Simulation summary

HSE06 on r2SCAN geometries run on amorphous InGaZnO4, O atom (bonded to 2 In, 1 Ga and 1 Zn at 1.85 to 2.19 Å), defect-free, quenched sample 2 (remark: such values missed their lab check; a learned potential made the glass) finished: quadrupole coupling C_Q of ¹⁷O = -2.32 MHz
LAK + defect scattering theory run on W (Im-3m), Rh on W's site finished: residual resistivity in the dilute limit = 11.7 μΩ cm per at.%
B2GP-PLYP-D3(BJ)//ωB97X-D3(BJ) run on electron-impact ion-pair formation from gas-phase PtO(OH) yielding PtO⁺ and OH⁻ (remark: not checked against measurements; spin-contaminated) finished: thermochemical threshold energy at 0 K = 11.56 eV
ωB97X-D3(BJ) run on the gas-phase abstraction SiF4 + SiH3 → SiF3 + SiH3F finished: activation entropy at 298 K and 1 bar (from separated reactants, doublet path) = -125.5 J/(mol K), zero-point contribution to the activation enthalpy (from separated reactants, doublet path) = 6.3 kJ/mol
PBEsol ΔSCF on r2SCAN+rVV10 geometries run on β-Si₃N₄(0001) surface with 6.0 NH₂ and 6.0 NH groups per nm², I atom (in H2ISi; bonded to Si) of the adsorbed product of the step N-H* + SiH2I2 → N-SiH2I* + HI, coverage = 0.67/nm2 (remark: its lab check passed, but had no case like this; the product may have lower forms) finished: core-level I 3d5/2 binding energy (from the vacuum level of the adsorbate-free surface, calibrated to one measured line) = 624.47 eV
TASK run on O vacancy with added N near the amorphous Al₂O₃/amorphous In₃GaZn₂O₈ interface, 6.7 Å deep in a-In₃GaZn₂O₈, measured from interface 2 (remark: one site in one model; a metastable level in HSE06; the glass itself may hold the carrier; includes a wider rearrangement of the stack; the same calculation in HSE06 missed its lab check) finished: transition level above valence band of amorphous In3GaZn2O8 (+3/+2) = 0.53 eV, transition level above valence band of amorphous In3GaZn2O8 (+2/+1) = 0.70 eV, transition level above valence band of amorphous In3GaZn2O8 (+1/0) = 1.37 eV
RPBE//r2SCAN+rVV10 run on clean TiN(100), pivalic acid adsorbed, 1.16 nm² periodic slab model (remark: not checked against measurements) finished: molecular adsorption energy (negative if bound) = -0.17 eV
transition-state theory on HSE06-D3(BJ)//r2SCAN+rVV10 run on Cu₂O(100) with 5.6 bridging OH per 100 Å² (model for the native oxide on copper), reaction O-H* + Ru(acac)2(CO)2 → O-Ru(acac)(CO)2* + Hacac (Ru(acac)2(CO)2 = bis(acetylacetonato)dicarbonylruthenium), 1.43 nm² supercell, gas pressure 10 Pa (remark: r2SCAN+rVV10 missed its lab check on sticking probabilities; a higher saddle may lie on the way; an unconfirmed saddle; from a constrained structure, not a true saddle) finished: log10 of the net rate per site in s⁻¹, ignoring competing reactions (150 °C) = -3.9, log10 of the net rate per site in s⁻¹, ignoring competing reactions (250 °C) = -3.4, log10 of the net rate per site in s⁻¹, ignoring competing reactions (350 °C) = -3.4, log10 of the net rate per site in s⁻¹, ignoring competing reactions (450 °C) = -3.4
ωB97M-V//r2SCAN+rVV10 run on model SiOCH: methylated a-SiO₂, 2.8 Si-CH₃ nm⁻², 1.4 OH nm⁻², inhibitor layer of (tert-butyl)(dimethylamino)dimethylsilane (bound by SiMe2(tBu)(NMe2) + H* → SiC6H15* + C2H7N), 1.45 nm² periodic slab model (remark: r2SCAN+rVV10 missed its lab check on layers' densities and losses; one more molecule would fit; one patch of a glass that a learned potential made; the slab may have a lower form) finished: reaction energy per added molecule (from 0 to 0.7 per nm²) = -1.14 eV, reaction energy per added molecule (from 0.7 to 1.4 per nm²) = -0.43 eV
HSE06 ΔSCF on r2SCAN geometries run on amorphous InZnO_x (In/Zn = 5/1), In atom (neighbours O at 2.03, 2.09, 2.11, 2.26 and 2.28 Å; nearest metal In at 2.99 Å; 2.39 Å from the defect) at interstitial H (charge +1; as a hydroxyl; nearest metals In at 2.4 Å, Zn at 2.5 Å, In at 2.6 Å, Zn at 2.9 Å and In at 3.2 Å) (remark: not checked against measurements; a learned potential made the glass; without the cell's charged background, about 0.2 eV higher per unit of positive charge) finished: core-level In 3d binding-energy shift (relative to its element's mean in the defect-free film) = 0.33 eV
a mean-field microkinetic model on r2SCAN+rVV10//rev-vdW-DF2 (worse than guessing on published processes) run on thermal ALD of Rh on Rh(111) from Rh(CH2CHCHCH2)Cp, then chd, doses: 10 Pa for 2 s then 100 Pa for 10 s, with 5 s purges, chd: 1,3-cyclohexadiene (remark: this model missed its lab check; the precursor already loosens a ligand as it lands; the model has no sink for the precursor's carbon, so any that stays limits growth; the slab's lower magnetic state isn't used; the window has gaps) finished: lowest temperature of the ALD window (scanned from 50 to 400 °C) = 50 °C
optB88-vdW//rev-vdW-DF2 run on the reaction CF2* → CF* + F* on Ir(111) (remark: the same calculation in rev-vdW-DF2 missed its lab check) finished: activation barrier from the adsorbed reactant = 0.33 eV
PBEsol on r2SCAN+rVV10 geometries run on perovskite SrTiO3 with 1 Y for Ti and 1 Ta for Ti in 8 formula units, lowest arrangement found, stress-free, space group P1, pseudocubic axes a ≤ b ≤ c (remark: not checked against measurements) finished: mean Born effective charge of O along a = -2.94 e, mean Born effective charge of O along b = -2.94 e, mean Born effective charge of O along c = -2.78 e
BEEF-vdW on rev-vdW-DF2 geometries run on clean (101) facet of anatase-phase TiO₂, ordered monolayer of the carboxylic acid C11H5F17O2 (R-COOH → RCOO* + H*, R = 1H,1H,2H,2H-perfluorodecyl, H* on a surface anion), 3.45 molecules/nm², 2 per cell (remark: not checked against measurements) finished: reaction energy per molecule (from the uncoated surface and the gas, negative if favourable) = -1.78 eV
HSE06 on r2SCAN geometries run on amorphous InZnO_x (In/Zn = 1/1), In atom (bonded to 5 O; to 4 O without the defect; 3.78 Å from the defect) at interstitial H (charge +1; as a hydroxyl; nearest metals In at 2.5 Å, In at 2.7 Å, In at 2.7 Å, Zn at 2.8 Å and Zn at 2.9 Å) (remark: such values missed their lab check, which had only other elements; a learned potential made the glass; includes a lasting rearrangement of the glass) finished: quadrupole coupling C_Q of ¹¹⁵In = -407 MHz
r2SCAN-D4//ωB97X-D3(BJ) run on the reactant complex of the gas-phase addition WO2Cl2 + NH3 → W(NH2O)(OH)Cl2, singlet (remark: not checked against measurements; strong spin-orbit coupling is left out) finished: enthalpy at 298 K relative to the separated reactants = -80.7 kJ/mol
r2SCAN+rVV10 run on Lu,Nb-codoped polar orthorhombic HfO₂ (Pca2₁) with 3.12% Lu and 3.12% Nb on the cation sites, cell relaxed to zero stress, single Hf₃₀LuNbO₆₄ SQS, all units switched together through Pbcm, oxygen penetrating the cation planes finished: volume per cation site (at the transition state) = 32.34 Å³, computed band gap (at the transition state) = 3.70 eV
scalar-relativistic Hartree-Fock run on neutral Au atom interacting with a neutral Bi atom in vacuum, lowest state found, referenced to the free atoms (remark: not checked against measurements) finished: interaction energy (1 Å apart) = 417.6 eV, interaction energy (1.1 Å apart) = 270.1 eV
B2GP-PLYP-D3(BJ)//ωB97X-D3(BJ) run on the gas-phase ion-pair formation e⁻ + SeO2Br → SeO2⁺ + Br⁻ + e⁻ (remark: not checked against measurements) finished: thermochemical threshold energy at 0 K = 8.63 eV
TASK run on Ge dangling bond (backed by two Ge and one O) with P in place of the Ge near the interface of Al2O3 on Ge(001), 0.8 Å deep in Ge, interface 1, top Al₂O₃/Ge(001) interface (remark: one site in one model; the same calculation in HSE06 missed its lab check) finished: transition level above valence band of Ge (0/-2) = 0.43 eV
detailed balance with unit sticking on rev-vdW-DF2 run on Al(CH3)2F adsorbed on Al-terminated RuAl(100) (remark: this method missed its lab check on binding energies) finished: log10 of the desorption rate constant in s⁻¹ (200 °C) = -0.9, log10 of the desorption rate constant in s⁻¹ (300 °C) = 2.5, log10 of the desorption rate constant in s⁻¹ (400 °C) = 4.8
LDA run on single layer of SnS-type GeS, at +2% strain along the zigzag axis with the other axis held, uniform polarization reversal at fixed lattice (remark: not checked against measurements) finished: switching barrier = 59.14 meV per 4-atom cell
rev-vdW-DF2 run on Al(C₄H₁₀O)Cl₃ (solid, SMILES for C₄H₁₀O: CCOCC), molecular crystal, space group P21/c, Z = 4 in the primitive cell finished: mean Al-Cl bond length = 2.132 Å, mean Al-O bond length = 1.848 Å, shortest intermolecular Cl-H contact = 2.78 Å, shortest intermolecular Cl-Cl contact = 3.44 Å, shortest intermolecular H-H contact = 2.30 Å, shortest intermolecular Al-C contact = 4.07 Å
r2SCAN-D4//ωB97X-D3(BJ) run on the gas-phase dissociation AlF2 → AlF + F (remark: not checked against measurements) finished: bond dissociation energy at 0 K = 4.80 eV